Computed values

When the gas-phase reaction TiI2 → TiI + I is calculated with CCSD(T)//PBE0-D3(BJ), the bond dissociation enthalpy at 298 K is 361.2 kJ/mol.